Within DFT-PBE, Ba2ZrTiO6 (space group P4/mmm, No. 123) (input geometry: Pmm2, No. 25) is found to have a volume per atom of 14.0 Å3/atom.

Ca2ZrTiO6 (space group P4/mmm, No. 123) was studied in MACE-MPA-0 (machine-learned potential) (remark: without LO-TO splitting), where its maximum zone-center phonon frequency (no LO-TO splitting) equals 811 cm-1.